DFT results

At the PBEsol level, Hf$_2$HgN (P6$_3$/mmc, no. 194) shows a formation energy of -1.11 eV per atom. According to EAM (force field), Co$_2$CuAl$_3$ (Cmmm, no. 65) has a volume of 13.2 Å³ per atom. At the BEEF-vdW level, Ba$_2$Ga$_6$SiGe (Amm2, no. 38) (superlattice with a 1 + 1 repeat) (remark: doubtful) shows a density of states within about 0.4 eV of the Fermi level of 0.266 states/eV per atom. According to WC, Ag$_2$SnAs$_2$ (P$\bar{3}$m1, no. 164) has a density of states within about 0.4 eV of the Fermi level of 0.424 states/eV per atom. At the HSE06 level, Pb$_2$Sb$_2$O$_4$ICl (Amm2, no. 38) shows a volume of 21.1 Å³ per atom. According to r²SCAN+rVV10+SOC, a sheet of PbAt2 (two layers, parallel, At over Pb) has an electron affinity of 4.27 eV. At the TM level, VMoMnGe (F$\bar{4}$3m, no. 216) (remark: not the ground state; doubtful) shows a net magnetic moment of 0.48 μB per atom. At the RPA@r²SCAN level, VWB$_4$ (Pmmm, no. 47) (superlattice with a 1 + 1 repeat) shows a formation energy of -0.39 eV per atom. At the PBEsol level, VCoIrSi$_3$ (R3m, no. 160) (superlattice with a 2 + 2 repeat) shows a volume of 14.1 Å³ per atom. According to r²SCAN+D3(BJ)-ATM, Ba2Sr2Hg3Ga (Pm) (2 + 2 superlattice) has a calculated band gap of 0.00 eV. According to r²SCAN, Ti$_2$CdAu (P4mm, no. 99) (superlattice with a 1 + 1 repeat) has a volume of 17.6 Å³ per atom. At the AM05 level, Zn$_4$S$_2$SeTe (P$\bar{4}$m2, no. 115) shows a formation energy of -0.54 eV per atom. According to LDA, WIr$_5$ (Cmmm, no. 65) (remark: doubtful: it includes the strain energy of another functional's geometry) has a formation energy of -0.23 eV per atom. At the r²SCAN level, Ag$_2$AlGaS$_4$ (P3m1, no. 156) (superlattice with a 3 + 3 repeat) shows a hole mass (harmonic mean over directions) of 0.734 m_e. According to HSE06, MgLaGa$_4$ (F$\bar{4}$3m, no. 216) has a density of states within about 0.4 eV of the Fermi level of 0.607 states/eV per atom. According to PBEsol, Co$_4$PdPtNi$_6$ (P3m1, no. 156) (superlattice with a 1 + 1 repeat) has a density of 10.84 g/cm³, a mean distance to the nearest neighbour of 2.457 Å, a lattice constant a of 2.541 Å, a lattice constant c of 24.37 Å, a mean distance from Pt to its 12 nearest neighbours of 2.586 Å and a mean distance from Pd to its 12 nearest neighbours of 2.578 Å.